| Crystal | Symmetry | Method | Remark | Result |
|---|---|---|---|---|
| B₅PAs₂Sb₂ | Imm2, no. 44 | r2SCAN+SOC | - | hole effective mass (harmonic mean over directions) 0.226 mₑ |
| mercury aluminum tin oxide HgAl₂SnO₆ | R3̄, no. 148 | DFT-LDA | doubtful | hole effective mass (harmonic mean over directions) 2.463 mₑ |
| Na2InRhSe4 | P2/m | HSE | doubtful | hole effective mass (harmonic mean over directions) 0.662 mₑ |
| Ti2FePtSb2 | I-42d | DFT-LDA | doubtful | hole effective mass (harmonic mean over directions) 0.689 mₑ |
| Cd2Zn2Se3Te | R3m | GGA-PBEsol | - | hole effective mass (harmonic mean over directions) 0.167 mₑ; polycrystalline shear modulus in the Voigt-Reuss-Hill approximation 19.56 GPa; aggregate Young's modulus Y (VRH) 52.33 GPa; elastic tensor component C11 83.71 GPa; elastic tensor component C12 39.35 GPa |
| magnesium cadmium zinc telluride MgCd₃Zn₂Te₆ | Cm, no. 8 | r²SCAN | - | hole effective mass (harmonic mean over directions) 0.302 mₑ |
| orthorhombic perovskite magnesium metatitanate | - | r²SCAN | - | hole effective mass (harmonic mean over directions) 0.744 mₑ |
| CsTiO₆I | C2, no. 5 | DFT-LDA | doubtful | hole effective mass (harmonic mean over directions) 2.482 mₑ |
| Ba₃AsPO₂Se₆ | P3m1, no. 156 | MS1 | doubtful | hole effective mass (harmonic mean over directions) 0.755 mₑ |
| rubidium sodium cadmium selenide RbNaCdSe₂ | Cccm, no. 66 | mTASK | - | hole effective mass (harmonic mean over directions) 0.849 mₑ |
| Al4SeS3Cl4 | P3m1 | r2SCAN+D3(BJ) | doubtful | hole effective mass (harmonic mean over directions) 1.358 mₑ |
| BaHfSe3 | Cmcm | HLE16 | - | hole effective mass (harmonic mean over directions) 0.997 mₑ |
| lithium aluminum gallium selenide Li₂AlGaSe₄ | Pc, no. 7 | MS1 | - | hole effective mass (harmonic mean over directions) 0.554 mₑ |
| Na2LiSc6Nb3N12 | Fmm2 | HSE | - | hole effective mass (harmonic mean over directions) 1.344 mₑ; formation energy referenced to the Fmm2 phases of LiSc₂NbN₄ and NaSc₂NbN₄ 0.372 meV/atom |
| potassium niobium oxide (KNbO₃) | Amm2, no. 38 | EV93 | doubtful | hole effective mass (harmonic mean over directions) 1.723 mₑ |
| In₃AlP₂Sb₂ | Cmm2, no. 35 | r²SCAN | - | hole effective mass (harmonic mean over directions) 0.139 mₑ; highest zone-center phonon frequency of the computed cell 362.7 cm⁻¹ |
| Ag₂SnS₂Se | Cmc2₁, no. 36 | r2SCAN+D3(BJ) | - | hole effective mass (harmonic mean over directions) 0.240 mₑ |
| ZrSHCl | R3m, no. 160 | DFT-LDA | - | hole effective mass (harmonic mean over directions) 0.818 mₑ |
| sodium aluminum selenide NaAlSe₂ | C2/m, no. 12 | HISS | doubtful | hole effective mass (harmonic mean over directions) 0.617 mₑ |
| CdSbAsO₅ | P1̄, no. 2 | LAK | - | hole effective mass (harmonic mean over directions) 1.471 mₑ |
| AlSiO₃ | P3̄1m, no. 162 | vdW-DF3-opt2 | - | hole effective mass (harmonic mean over directions) 0.843 mₑ |
| K2Ba2Hg2BiSb | P-4m2 | HSE | - | hole effective mass (harmonic mean over directions) 0.301 mₑ; formation energy referenced to the F4̄3m phases of KBaHgBi and KBaHgSb 0.147 meV/atom |
| Sb₂OSSe | C2/m, no. 12 | r2SCAN+D3(BJ) | - | hole effective mass (harmonic mean over directions) 0.871 mₑ; polycrystalline shear modulus in the Voigt-Reuss-Hill approximation 20.67 GPa; aggregate Young's modulus Y (VRH) 50.31 GPa; polycrystalline Poisson's ratio ν (Hill average) 0.217 |
| Zn₄Si₃GeO₁₂ | R3, no. 146 | SCAN+rVV10 | - | hole effective mass (harmonic mean over directions) 2.050 mₑ |